Computed values

Formula  Symmetry  Functional  Average volume per atom [Å3/atom]
Hf2N2O  #139  vdW-DF3-opt1  17
LaCoSi2  #63  rVV10  18
ZrTi2CdIn2  #139  DFT (PBEsol)  19
SrOs2O6  P-31m  DFT (r2SCAN)  14